Compound	System	Theory	Remark	Valence band maximum below the vacuum level [eV]
CdBrI	freestanding sheet	PBE0@PBE	doubtful	7.44
ZrAsBr	freestanding sheet, -1.2% in-plane uniaxial strain perpendicular to the shortest lattice vector	PW91	doubtful	5.17
BiSbN2F2	freestanding sheet	PBE+D3	-	6.39
Sb2SSeTe	freestanding sheet, ε_biax = +4.5% in plane	r²SCAN+D3(BJ)	doubtful	5.38
MoWS4	freestanding sheet, uniaxial strain of +3% in the sheet plane, transverse to the shortest primitive vector, no Poisson relaxation	GGA-PBEsol	-	5.81
Sn3ZnO4	freestanding sheet	r²SCAN	doubtful	5.63
Sn2S3Se	freestanding sheet, ε_biax = +3% in plane	HSE06@PBE	doubtful	6.96
tungsten ditelluride	freestanding sheet	HSEsol	doubtful: the step to a band edge, which was taken from another method's bands, may not hold here	5.10
Bi3GaIn2S9	freestanding sheet	HSEsol	doubtful	6.59
cobalt bromide	freestanding sheet	r²SCAN	-	6.72
Ga2SeS	freestanding sheet, ε_biax = -1% in plane	GGA-PBEsol	doubtful	6.16
vanadium disulfide	freestanding sheet, constrained to the WS2 lattice	MS2	-	6.25
Bi2SnTe4	freestanding sheet	HSE03	-	5.18
PbBrI	freestanding sheet	GGA-PBEsol	doubtful	6.74
W2Mo2Se3STe4	sheet, +1.5% biaxial strain in its plane	r²SCAN	doubtful	5.64
In2Bi2SeTe5	freestanding sheet	HSE03	doubtful	5.44